Computed values

compound, space group, system, functional, remark, result, measured
stishovite (silica), "P4_2/mnm, No. 136", "(001) surface plane, 5.4 Å film", PW91, -, electron affinity 3.76 eV, "SiO2 (amorphous): electron affinity = 0.9 eV (300 K, approximate)"
tin disulfide, "I-42d, No. 122", "(110) surface plane, 8.7 Å film", PBE0@PBE, -, ionization potential 7.75 eV, "SnS2 (P-3m1): ionisation energy = 6.44 eV (single crystal, 300 K, slight surface contamination, possible band bending, XPS)"
Ni4Pd2PtFe, "Pmm2, No. 25", "neutral Ni vacancy (VNi) (site 4 of 4), under -0.5% of biaxial strain in the (010) plane ({100} on the underlying tetragonal axes), 32-atom cell, from the pure elements", DFT-r2SCAN, doubtful: it includes the strain energy of another functional's geometry, defect formation energy 1.32 eV, -
zuktamrurite (iron diphosphide), -, "neutral P vacancy (VP), 24-atom cell", DFT (LDA), doubtful, net spin moment of the cell 0.376 μB; largest spin moment on one atom 0.114 μB, -
HfTiO4, P21/m, "(010) surface, 7.3 Å film", DFT-PBE, -, mean distance to the nearest neighbour 1.881 Å; distance between the film's outermost nuclei 6.366 Å; shortest distance between two atoms 1.802 Å, -
TlGaAlP3, Imm2, "(010) surface, 6.0 Å film", HSE06@PBE, -, ionization potential 5.55 eV, -
Al, Fm-3m, "(110) surface, 5.7 Å film", DFT (LDA), doubtful, density of states within about 0.2 eV of the Fermi level 0.440 states/eV per atom, -
Nb2Ta4CN5, "Pm, No. 6", "neutral Nb vacancy (VNb) (6-fold site), 24-atom cell", DFT-PBE, -, density of states within about 0.4 eV of the Fermi level 0.280 states/eV per atom, -
BiSb3Se3Te3, "Cm, No. 8", "nanosheet, 2 layers", PBE0@PBE, -, calculated smallest direct gap 1.206 eV, -
BaSrNbTiO6, P4/nmm, -, DFT-HSE06, -, calculated band gap 0.00 eV, -
CdMgS2, "P3m1, No. 156", "P incorporated on the S sublattice (PS) (next to 1 Cd and 3 Mg), 1 in 18", DFT-PBEsol, -, net spin moment of the cell 0.997 μB; largest spin moment on one atom 0.232 μB, -
Mo3IrO8, R-3, "neutral O interstitial, 24-atom cell, from the pure elements", DFT-r2SCAN, doubtful: it includes the strain energy of another functional's geometry, defect formation energy 1.39 eV, -
Al4As3P, "P-43m, No. 215", -, DFT-PBEsol, doubtful, mean electronic relative permittivity 9.226; long-wavelength refractive index (mean over directions) 3.038, -
AlGaSb2, "R3m, No. 160", -, DFT-r2SCAN, doubtful: it includes the strain energy of another functional's geometry, energy of formation -0.24 eV per atom, -
GaNi3Mg2, "R-3m, No. 166", "neutral Ga vacancy (VGa), 24-atom cell, from the pure elements", MACE-MPA-0 (machine-learned potential), -, defect formation energy 2.27 eV, -
Sn3S2, "P2_1/m, No. 11", "nanosheet, 1 layer", rev-vdW-DF2, -, mean distance to the nearest neighbour 2.583 Å; height between the outermost atoms 6.462 Å; lattice constant a 3.716 Å; lattice constant b 10.46 Å, -